HSE06+rVV10 on r2SCAN+rVV10 geometries predicts that K adatom on a free-standing 1H-MoTe₂ monolayer with a V_Te2 column vacancy (top and bottom Te of the same column missing) (remark: the same calculation in r2SCAN+rVV10 missed its lab check; the highest hop lies on one face, not in the crossing) has a penetration transition-state energy vs. free atom of -0.26 eV and a saddle-point energy for permeation through the sheet, relative to an adatom on the pristine sheet of 1.30 eV.

rev-vdW-DF2 on r2SCAN+rVV10 geometries gives Sn adatom on free-standing 1H-MoSe₂ monolayer with a MoSe_3 vacancy cut from the upper face, one Mo removed with three of its Se neighbours (remark: the same calculation in r2SCAN+rVV10 missed its lab check; the top is a crossing of two electronic states) a penetration transition-state energy vs. free atom of -2.70 eV and a saddle-point energy for permeation through the sheet, relative to an adatom on the pristine sheet of -1.59 eV.

r2SCAN+rVV10 predicts that one P atom on free-standing monolayer h-BN with a single N vacancy (the relaxed defect's two sides differ, and one is called the upper) (remark: r2SCAN+rVV10 missed the one such barrier measured) has an energy of the membrane-crossing transition state relative to the separated atom and sheet of -5.02 eV and an energy relative to an adatom on the pristine sheet (at the transition state for passing through) of -4.88 eV.

HSE06+rVV10 on r2SCAN+rVV10 geometries predicts that Cr (single atom) / free-standing pristine 1L 1T-ZrS₂ (remark: the same calculation in r2SCAN+rVV10 missed its lab check; may not be converged) has a penetration transition-state energy vs. free atom of 0.86 eV.